DFT results

zero-bias MIM junction of FE Hf₀.₅Zr₀.₅O₂(001) (Pca2_1) with Mo(110) on both sides, 8 cation layers, chemically ordered alloy, body-centered cubic Mo strained into lattice match with the film, sharp-interface monodomain model, P relative to Fm-3m fluorite, top-interface O excess of 1/2 per terminating cation, polarized from bottom to top / RPBE on r2SCAN+rVV10 geometries (remark: not checked against measurements) / out-of-plane electric field in the film (negative if it opposes the polarization): -0.4 MV/cm
zero-bias MIM junction of FE Hf₀.₅Zr₀.₅O₂(001) (Pca2_1) with W(110) on both sides, 8-cation-plane ordered alloy film, W (bcc) strained to match, abrupt contacts, down-polarized single-domain state, P vs. cubic fluorite, top contact with 1/2 added O per terminal cation / LDA on r2SCAN+rVV10 geometries (remark: not checked against measurements) / out-of-plane electric field in the film (negative if it opposes the polarization): 1.0 MV/cm